When the reaction MoH2Cp2* → MoH2(Cp)* + (Cp)* on Mo(321) precovered with 6.6 CO per nm² (periodic surface cell of 1.67 square nanometres) is calculated with harmonic transition-state theory on RPBE//rev-vdW-DF2 (remark: the barrier may be too high, as the path starts above the reactants' lowest state; may be too fast, as any rise to the separated fragments isn't counted), the log10 of the reaction probability per collision from the gas (300 °C, if the layer doesn't block it) is -2.5. When the reaction Rh(EtCp)(chd)* → Rh(cyclo[C(CHCH3)CHCHCHCH])(chd)* + H* on Rh(211) precovered with 7.9 O per nm² (1.78 nm² cell, chd: 1,3-cyclohexadiene) is calculated with harmonic transition-state theory on rev-vdW-DF2 (remark: this method missed its lab check on clean surfaces' barriers; the layer rearranges into a higher form than its reference, and a lower one may exist; may be too fast, as any rise to the separated fragments isn't counted), the log10 of the reaction probability per collision from the gas (300 °C, if the layer doesn't block it) is -0.7. We ran harmonic transition-state theory on optB88-vdW//rev-vdW-DF2 on the elementary step CH₃OH* → CH₂OH* + H* on EtCp-covered Ru(101̄5) (1.8 EtCp nm⁻²) (periodic surface cell of 1.69 square nanometres) (remark: the same calculation in rev-vdW-DF2 missed its lab check on clean surfaces' barriers; any barrier to entering the layer is left out) and found that its log10 of the reaction probability per collision from the gas (300 °C, if the layer doesn't block it) is -1.5.